We ran DFT (r2SCAN) on Au in bcc Mo at the Σ = 3 symmetric tilt boundary, GB plane (112), rotation axis [1$\bar{1}$0] (1 solute atom per 0.73 nm²) (remark: only its sign was checked against measurements) and found that its change in ideal work of separation per segregant atom, Rice-Wang thermodynamic model, segregant at its most favourable site on either fracture surface (negative if embrittling) is -1.57 eV and its change in the Griffith work of interfacial separation due to the solute (most stable site on either fracture surface) is -0.34 J/m^2. When a solute Zn atom at the [1$\bar{1}$0] symmetric tilt CSL boundary Σ27(115) in fcc Cu (1 solute atom per 1.00 nm²) is calculated with RPBE (remark: only its sign in r2SCAN was checked against measurements), the change in ideal work of separation per segregant atom, Rice-Wang thermodynamic model, segregant at its most favourable site on either fracture surface (negative if embrittling) is -0.19 eV.